Formula	Case	Method	Remark	Result
reaction C6H6* → cyclo[CCHCHCHCHCH]* + H* on Si-terminated tetragonal WSi2(112)	-	harmonic transition-state theory on RPBE//rev-vdW-DF2	-	common logarithm of the rate constant of the back reaction in s⁻¹ per site, at 300 °C and unit coverages -1.9; log10 of the reaction probability per gas-surface collision at 300 °C -11.3
BH2I(ads) → BH2(ads) + I(ads) on the Mo(321) surface	-	harmonic transition-state theory on r²SCAN+rVV10//rev-vdW-DF2	the same calculation in rev-vdW-DF2 missed its lab check on barriers; no saddle was found on the path	common logarithm of the rate constant of the back reaction in s⁻¹ per site, at 300 °C and unit coverages -0.6; log10 of the reaction probability per gas-surface collision at 300 °C 0.0
SiCl3I(a) → SiCl3(a) + I(a) on the (110) face of CsCl-prototype RuSi terminated by both Ru and Si	-	harmonic transition-state theory on RPBE//rev-vdW-DF2	-	common logarithm of the rate constant of the back reaction in s⁻¹ per site, at 300 °C and unit coverages -5.1; log10 of the reaction probability per gas-surface collision at 300 °C -12.6
the reaction AlFI* → AlI* + F* on Al-terminated Al3Ta(110)	-	harmonic transition-state theory on RPBE//rev-vdW-DF2	the surface itself rearranges	common logarithm of the rate constant of the back reaction in s⁻¹ per site, at 300 °C and unit coverages 12.8
reaction Zn(Me-amd)(C2H5)* → Zn(C2H5)* + Me-amd* on Cu(111)	Me-amd: N,N'-dimethylacetamidinate	harmonic transition-state theory on r²SCAN+rVV10//rev-vdW-DF2	the same calculation in rev-vdW-DF2 missed its lab check on barriers; no saddle, as the path falls straight to the products; a reactant or product has no intact minimum	common logarithm of the rate constant of the back reaction in s⁻¹ per site, at 300 °C and unit coverages 11.7
the reaction MoO2Br* → MoO2* + Br* on Si-terminated hexagonal MoSi2(10-11)	-	harmonic transition-state theory on rev-vdW-DF2	this method missed its lab check on barriers; the surface itself rearranges	common logarithm of the rate constant of the back reaction in s⁻¹ per site, at 300 °C and unit coverages 6.8
*SiClI2 → *SiI2 + *Cl on NbSi2(10-12) (Si-terminated)	-	harmonic transition-state theory on rev-vdW-DF2	this method missed its lab check on barriers; the surface itself rearranges	common logarithm of the rate constant of the back reaction in s⁻¹ per site, at 300 °C and unit coverages 6.3
the reaction WOF4* + Zn* → WOF3* + ZnF* on W(110)	-	harmonic transition-state theory on r²SCAN+rVV10//rev-vdW-DF2	the same calculation in rev-vdW-DF2 missed its lab check on barriers; only an estimate, as no saddle converged	common logarithm of the rate constant of the back reaction in s⁻¹ per site, at 300 °C and unit coverages 8.2
the reaction NH3* → NH2* + H* on Ru(10-15) precovered with 5.9 C2H5 per nm²	1.35 nm² cell	harmonic transition-state theory on optB88-vdW//rev-vdW-DF2	the same calculation in rev-vdW-DF2 missed its lab check on clean surfaces' barriers; the layer rearranges into a lower form than its reference; the layer has a lower arrangement that the search missed; the layer rearranges into a higher form than its reference, and a lower one may exist; the search may have missed a lower arrangement of the layer	common logarithm of the rate constant of the back reaction in s⁻¹ per site, at 300 °C and unit coverages 2.0
the reaction Rh(C2H4)2(Cp)* + H* → Rh(C2H4)2* + CpH* on Rh(211)	-	harmonic transition-state theory on RPBE//rev-vdW-DF2	a pose with a barely broken bond is lower; only an estimate, as no saddle converged	common logarithm of the rate constant of the back reaction in s⁻¹ per site, at 300 °C and unit coverages -9.6
reaction Ir(MeCp)(chd)* → Ir(chd)* + (MeCp)* on Ir(111)	chd: 1,3-cyclohexadiene	harmonic transition-state theory on RPBE//rev-vdW-DF2	the path may rise further; only an estimate, as no saddle converged	common logarithm of the rate constant of the back reaction in s⁻¹ per site, at 300 °C and unit coverages -15.3; log10 of the reaction probability per gas-surface collision at 300 °C -19.1
AlHCl(ads) → AlCl(ads) + H(ads) on CoAl(110) with mixed Al/Co termination	-	harmonic transition-state theory on rev-vdW-DF2	this method missed its lab check on barriers	common logarithm of the rate constant of the back reaction in s⁻¹ per site, at 300 °C and unit coverages 11.6
the reaction Cu(dmap)* + H* → Cu* + Hdmap* on Al-terminated θ-CuAl2(001)	Hdmap: 1-dimethylamino-2-propanol, dmap: 1-dimethylamino-2-propoxide	harmonic transition-state theory on rev-vdW-DF2	this method missed its lab check on barriers; the surface itself rearranges; the saddle is only one stage's, and another may be higher; DFT didn't follow the whole path	common logarithm of the rate constant of the back reaction in s⁻¹ per site, at 300 °C and unit coverages 9.6
fragmentation of adsorbed RuH2(PF3) into RuH2 and PF3 adspecies on Al-terminated RuAl(100)	-	harmonic transition-state theory on optB88-vdW//rev-vdW-DF2	the same calculation in rev-vdW-DF2 missed its lab check on barriers; an adsorbate has partly split	common logarithm of the rate constant of the back reaction in s⁻¹ per site, at 300 °C and unit coverages -0.5
the reaction SiClI3* → SiI3* + Cl* on Si-terminated C49-TiSi2(021) (axes a < c < b)	-	harmonic transition-state theory on optB88-vdW//rev-vdW-DF2	the same calculation in rev-vdW-DF2 missed its lab check on barriers; the surface itself rearranges; an adsorbate has partly split; the path may rise further; only an estimate, as no saddle converged; further bonds break past the saddle	common logarithm of the rate constant of the back reaction in s⁻¹ per site, at 300 °C and unit coverages -2.0
reaction Al(C2H5)2(Cp)* → Al(C2H5)2* + (Cp)* on Al/Ni-terminated NiAl(110)	-	harmonic transition-state theory on RPBE//rev-vdW-DF2	no saddle was found on the path	common logarithm of the rate constant of the back reaction in s⁻¹ per site, at 300 °C and unit coverages 7.4; log10 of the reaction probability per gas-surface collision at 300 °C -11.4
the reaction Mo((CH3)3CN)* → MoN* + CH3C(CH3)CH3* on Mo/N-terminated β-Mo2N(001)	-	harmonic transition-state theory on RPBE//rev-vdW-DF2	the barrier may be too low, as DFT didn't follow the whole path	common logarithm of the rate constant of the back reaction in s⁻¹ per site, at 300 °C and unit coverages 4.0
dissociation of SiH3OC(CH3)(CHC(CH3)(O))* into acac* and SiH3* on Si-terminated RhSi(011) (MnP structure, b < a < c setting)	acac: acetylacetonate	harmonic transition-state theory on rev-vdW-DF2	this method missed its lab check on barriers; DFT didn't follow the whole path	common logarithm of the rate constant of the back reaction in s⁻¹ per site, at 300 °C and unit coverages 1.3; log10 of the reaction probability per gas-surface collision at 300 °C 0.0
*SiF3I → *SiF3 + *I on TaSi2(10-12) (Si-terminated)	-	harmonic transition-state theory on optB88-vdW//rev-vdW-DF2	the same calculation in rev-vdW-DF2 missed its lab check on barriers; the surface itself rearranges	common logarithm of the rate constant of the back reaction in s⁻¹ per site, at 300 °C and unit coverages -0.8
formation of SiCl2N(C(CH3)(NCH(CH3)2))(CH(CH3)2)* and Cl* from SiCl3N(C(CH3)(NCH(CH3)2))(CH(CH3)2)* on the CoSi(100) surface terminated by Co and Si atoms	-	harmonic transition-state theory on RPBE//rev-vdW-DF2	-	common logarithm of the rate constant of the back reaction in s⁻¹ per site, at 300 °C and unit coverages -2.5; log10 of the reaction probability per gas-surface collision at 300 °C -21.2
the reaction cyclo[C(CH2CH3)(SiH3)CHCHCHCH]* → (EtCp)* + SiH3* on Si-terminated NiSi2(111)	-	harmonic transition-state theory on RPBE//rev-vdW-DF2	-	common logarithm of the rate constant of the back reaction in s⁻¹ per site, at 300 °C and unit coverages -3.4; log10 of the reaction probability per gas-surface collision at 300 °C -15.4
the reaction SiCl3OC(CH3)(CHC(CH3)(O))* → acac* + SiCl3* on Si-terminated IrSi(011) (axes b < a < c)	acac: acetylacetonate	harmonic transition-state theory on RPBE//rev-vdW-DF2	-	common logarithm of the rate constant of the back reaction in s⁻¹ per site, at 300 °C and unit coverages -5.9; log10 of the reaction probability per gas-surface collision at 300 °C -18.8
the reaction SiH3OC(CH3)(CHC(CH3)(O))* → acac* + SiH3* on Ni/Si-terminated NiSi(111)	acac: acetylacetonate	harmonic transition-state theory on rev-vdW-DF2	this method missed its lab check on barriers	common logarithm of the rate constant of the back reaction in s⁻¹ per site, at 300 °C and unit coverages 2.2; log10 of the reaction probability per gas-surface collision at 300 °C 0.0
reaction Ti(N(CH3)2)4* → Ti(CH3NCH2)(N(CH3)2)3* + H* on Al-terminated Al3Ti(110)	-	harmonic transition-state theory on RPBE//rev-vdW-DF2	the barrier may be too low, as DFT didn't follow the whole path	common logarithm of the rate constant of the back reaction in s⁻¹ per site, at 300 °C and unit coverages 4.6; log10 of the reaction probability per gas-surface collision at 300 °C -26.5
Al(N(CH3)2)2* + TiBr4* → Al(N(CH3)2)2Br* + TiBr3* on the Al-terminated γ-TiAl(110) surface	-	harmonic transition-state theory on optB88-vdW//rev-vdW-DF2	the same calculation in rev-vdW-DF2 missed its lab check on barriers; the program warned about an electronic state; close to its periodic image, so may depend on the cell's size	common logarithm of the rate constant of the back reaction in s⁻¹ per site, at 300 °C and unit coverages 10.5
dissociation of adsorbed HfNF into adsorbed HfF and N on Hf/N-terminated HfN(100)	-	harmonic transition-state theory on RPBE//rev-vdW-DF2	the program warned about an electronic state; the saddle has no imaginary mode on a rigid slab	common logarithm of the rate constant of the back reaction in s⁻¹ per site, at 300 °C and unit coverages 9.2